{"formula": "ordered Hf0.25Ti0.25Zr0.5S0.5Se1.5", "sg": "#1", "xc": "rVV10", "highest zone-center phonon frequency of the computed cell [1/cm]": 299.1, "energy of mixing ΔE_mix (reference states: HfZrSSe3 and TiZrSSe3, both in space group Cm) [meV per atom]": 3.465}
{"formula": "Fe3GaSi2", "sg": "P6/mmm", "case": "-0.8% biaxial strain in the (0001) plane", "xc": "PET-OMat-S (machine-learned potential)", "highest zone-center phonon frequency of the computed cell [1/cm]": 460.0, "total energy per atom referenced to zero strain [meV per atom]": 2.587, "half-trace of the in-plane stress tensor (compression negative) [GPa]": -3.900}